Si–Si bond oxidation by H2O2 in the presence of HCl in water (SiH2(SiH3)-SiH3 cluster model of Si), 3 extra waters included explicitly, relative to the preassociated etchant at 1 M, single-step oxidation path
functional: LC-ωPBE-D3(BJ)/SMD//B3LYP-D4
remark: this method missed its lab check
Gibbs free energy of activation ΔG‡ at 25 °C for the greatest climb from the reactants or any previously reached minimum: 165.1 kJ/mol
base-10 logarithm of the per-bond Eyring rate in s⁻¹ at 25 °C and a pre-associated etchant concentration of 1 mol L⁻¹: -16.1

wurtzite AlN with Ge on 18.8% of the cation sites and compensating vacancies on 6.25% of the cation sites, stress-free, one quasi-random Al36Ge9N48 cell, single domain
functional: DFT-LDA
remark: not checked against measurements
elastic constant C11: 344 GPa
elastic constant C12: 123 GPa
elastic constant C13: 98 GPa
elastic constant C33: 324 GPa
elastic constant C44: 101 GPa